MgCd2SeTe2 (Cm, No. 8), +3% axial strain along [010] at fixed cross-section / MACE-MPA-0+D3(BJ) (machine-learned potential) / strain energy 5.349 meV per atom / uniaxial tensile stress (negative in compression) 1.731 GPa